Calculated properties

When Hf3SbN3 (C2/m) is calculated with r²SCAN, the G-modulus is 72 GPa and the E is 187 GPa.